Computed values

At the DFT-PBEsol level, ZrTi₂Ni₃Si₃ [No. 156] (-1.5% biaxial strain in the (0001) plane) shows a mean atomic volume of 14.4 Å³ per atom. According to rVV10, BiTeI [P3m1] has a mean atomic volume of 39.1 Å³ per atom. According to DFT (LDA), In₅Sb₃Te₃ [No. 25] has a mean atomic volume of 34.6 Å³ per atom. According to SevenNet-0 (machine-learned potential), Y₂Ni₂Te [No. 187] (+2% biaxial strain in the (0001) plane) has a mean atomic volume of 23.0 Å³ per atom. According to SCAN+rVV10, LaOsSi₃ [No. 107] (-3% biaxial strain in the (001) plane) has a mean atomic volume of 17.3 Å³ per atom. According to optB88-vdW, IrNiSi₂ [No. 31] has a mean atomic volume of 13.7 Å³ per atom. According to DFT (LDA), NiSn₂ [No. 225] has a mean atomic volume of 19.2 Å³ per atom. According to DFT-HSE06, Ta₂NbRu₆Pt₃ [No. 12] (at 4 GPa) has a mean atomic volume of 14.4 Å³ per atom.